Simulation summary

With HSE06, we obtain for the (11-20) surface of ZrTiAs2 (P63mc) (7.4 Å film) an E_vac − EF of 4.19 eV.
Calculations on Pt4Ag (C2/m) with PET-OMat-S (machine-learned potential) yield a formation enthalpy of 0.00 eV/atom.
With LDA, we obtain for Mg2Pd3Sb(10-10) (P-3m1, #164) (3.9 Å slab) (remark: doubtful: it includes the strain energy of another functional's geometry) a surface energy γ of 1.43 J/m².
With rVV10, we obtain for a sheet of HfZr2TiTe8 (P2/m, #10) (1-layer) a formation enthalpy of -0.64 eV/atom.
With r²SCAN, we obtain for MgGeN2(110) (I-42d, #122) (10.0 Å slab) a surface energy γ of 1.94 J/m².
Calculations on indium incorporated on the germanium sublattice (InGe) (3-fold site) in Hf2Ge3SiN8 (Cm, #8) (substitution level 1/6) with GGA-PBEsol yield a substitution energy E_sub of 1.44 eV.
With OFR2, we obtain for strontium incorporated on the lanthanum sublattice (SrLa) in Ca2Mg3La (P4/mmm, #123) (substitution level 1/4) a density of electronic states g(E) within roughly 0.4 eV on either side of the Fermi level of 0.920 states/eV per atom.
With LDA, we obtain for CaAuBi(110) (F-43m, #216) (4.8 Å slab) an EA of 3.00 eV.
Calculations on a neutral arsenic interstitial (As_{i}) in Ga3AsSb2 (Pmm2, #25) (24-atom supercell, elemental reference states) with LDA (remark: doubtful: it includes the strain energy of another functional's geometry) yield an energy of formation of 1.99 eV.
With r²SCAN, we obtain for MgSc4In3 (Pmma, #51) a cell parameter a of 10.27 angstrom, a b-axis length of 6.539 angstrom and a lattice constant c of 5.323 angstrom.
Calculations on YMn6Ge6(10-11) (P6/mmm, #191) (7.7 Å slab) with r²SCAN yield a density of electronic states g(E) within roughly 0.2 eV on either side of the Fermi level of 0.606 states/eV per atom, a spin polarisation near the Fermi level of -12.50 % and a maximum site-projected spin moment of 3.967 μB.
With r²SCAN, we obtain for a neutral missing yttrium atom (VY) (site 3 of 3) in Y2Se3 (C2/m, #12) (supercell size: 30 atoms) a mean outward displacement of first-shell atoms from the defect site of -0.180 angstrom and a largest displacement magnitude among host-lattice atoms of 1.252 angstrom.
Calculations on ScZrPtPd (F-43m, #216) with r²SCAN-L yield a density of electronic states g(E) within roughly 0.2 eV on either side of the Fermi level of 0.863 states/eV per atom and a Fermi velocity averaged over the Fermi surface of 4.358 10⁵ m/s.
With r²SCAN, we obtain for titanium incorporated on the vanadium sublattice (Ti_{V}) in A15 V3Pd (Pm-3n, #223) (substitution level 1/24) a substitution energy E_sub of -0.40 eV.
Calculations on Zr4NbPd3 (P4/mmm, #123) with r²SCAN+D3(BJ) yield a density of electronic states g(E) within roughly 0.2 eV on either side of the Fermi level of 1.059 states/eV per atom.
Calculations on neutral antisite zirconium on the yttrium sublattice (ZrY) in YZrN2 (P4/mmm, #123) (supercell size: 32 atoms) with LDA yield a density of electronic states g(E) within roughly 0.4 eV on either side of the Fermi level of 0.258 states/eV per atom.